We ran r2SCAN on Sr2Ag15Zn2 in R-3m and found that its resistivity–mean free path product along the worst axis is 18.1 ×10⁻¹⁶ Ω m².
We ran r2SCAN on La2Zn6Ge3 in P-62m and found that its resistivity–mean free path product along the worst axis is 118 ×10⁻¹⁶ Ω m².
We ran r2SCAN on Tb3Rh3Ga8 in Immm and found that its resistivity–mean free path product along the worst axis is 30.3 ×10⁻¹⁶ Ω m².
We ran r2SCAN on Ca2PtCu3Ge4 in P-4m2 and found that its resistivity–mean free path product along the worst axis is 21.8 ×10⁻¹⁶ Ω m².
When Zr3Cu in P4/mmm is calculated with r2SCAN, the resistivity–mean free path product along the worst axis is 25.5 ×10⁻¹⁶ Ω m².
When CaY3Ru2 in P4/mmm is calculated with r2SCAN, the resistivity–mean free path product along the worst axis is 22.8 ×10⁻¹⁶ Ω m².
When Ag4Se2S in C2/m is calculated with r2SCAN, the resistivity–mean free path product along the worst axis is 220 ×10⁻¹⁶ Ω m².
When La3CuAl4 in Pmmn is calculated with r2SCAN, the resistivity–mean free path product along the worst axis is 47.8 ×10⁻¹⁶ Ω m².